Simulation summary

the (100) tetragonal Ca1 Ni1 Si3 surface (I4mm, no. 107) (4.0 Å thick layer) was studied in GGA-PBEsol (remark: doubtful), where its mean density of states in a window of roughly ±0.2 eV centred on E_F equals 0.609 states/eV per atom.
monoclinic Hf1 S1 Se1 Te2 Zr1 (C2/m, no. 12) was studied in MS-B86bl, where its mean density of states in a window of roughly ±0.4 eV centred on E_F equals 0.270 states/eV per atom.